Formula	Symmetry	Case	Method	Remark	Result
Pd4Ni	#12	-	SOGGA	doubtful	net spin moment 0.44 Bohr magnetons per atom
Mo3B4	#71	-	LDA	doubtful: it includes the strain energy of another functional's geometry	formation energy per atom -0.47 eV/atom
YZrCu2Sn2	#187	-	HSE	-	bulk modulus 93 GPa
SrTiPt2Ga	#119	-1.5% equibiaxial strain in (001), other strain components zero	HSE	without LO-TO splitting	highest-frequency Γ mode without LO–TO splitting 247 cm⁻¹
Ni2In	#227	with the lattice vectors of Cu2In	HSE	-	calculated Eg 0.00 eV
BaMgOS	#186	-	HSE	-	cell volume per atom 22.5 Å3/atom
AgCoS2	#166	-	HSE	-	cell volume per atom 17.2 Å3/atom
MgPt2Ga	I4/mmm	-	r²SCAN	-	electron-phonon resistivity at 300 K 5.6 μΩ cm